First-principles data

compound, theory, remark, ΔH of reaction at 298 K [kJ/mol]
ligand-exchange pathway from TaBr5 + AlH(CH3)2 to TaHBr4 + Al(CH3)2Br in the gas phase, PW6B95-D3(BJ)//ωB97X-D3(BJ), not checked against measurements, -52.5
abstraction reaction SiHCl3 + NH2 → SiCl3 + NH3 in the gas phase, PBE0-D3(BJ)//ωB97X-D3(BJ), -, -69.9